First-principles data

compound, space group, method, volume [Å³/atom]
Pb2SnSe3, P-3m1, DFT (r2SCAN), 28.8